Computed values

crystal, case, method, maximum guest harmonic frequency in the rigid-sheet approximation [cm^-1], harmonic wavenumber ν̃ of the 2nd highest guest mode (rigid membrane) [cm^-1], "ω_harm of the guest (3rd highest mode, frozen sheet) [cm^-1]"
"one O atom on free-standing graphene with a six-carbon vacancy (one hexagon) functionalized with 6 F atoms, one per rim carbon", at the saddle point for passage through the sheet, r²SCAN+rVV10, 1135, 459, 196